crystal  space group  system  method  remark  result  measured
manganese cobalt silicide (Mn2Co3Si)  P-3m1, trigonal  -  DFT-r2SCAN  -  largest atomic moment 3.05 μB; magnetisation 1.58 T; size of the spin polarisation at Fermi level 100 %; lead of parallel spins over the best other order 75 meV per magnetic atom  -
body-centered tetragonal In (101)/hexagonal Ti2AlC (0001) interface  -  -  r2SCAN+rVV10  -  work of separation 3.01 J/m²; shortest distance across 2.87 Å; contact potential -0.822 eV  -
Pr3Rh2Tl3 intermetallic  P-62m, hexagonal  -  r2SCAN+rVV10  -  work of adhesion to Mg(0001) by r2SCAN+rVV10 1.64 J/m²; wetting ratio with Mg(0001) by r2SCAN+rVV10 1.16  -
1T-PtTe2 (0001)/rhombohedral Sb2TeSe2 (0001) interface  -  -  r2SCAN+rVV10  this method failed a lab check: work of separation  work of separation 0.385 J/m²  -
vertical MoSSe/Mo0.25W0.75Te2 heterostructure of monolayers  -  -  r2SCAN+rVV10 with HSE06 band edges  this method failed a lab check: barrier for holes  hole barrier from the lower sheet into the upper 0.724 eV  -
Ta2Se3 bilayer  -  -  r2SCAN+rVV10  this method failed a lab check: work of separation  work of separation 0.331 J/m²  -
chalcopyrite CdSnP2  -  carriers: holes  HSE06 with spin-orbit coupling where it matters, at 300 K  -  density-of-states mass of the holes in HSE06 0.44 mₑ  -
fluorite-type CoSi2  -  -  DFT-r2SCAN  -  formation energy -0.40 eV per atom  formation enthalpy -24.6 kcal/mol (298 K)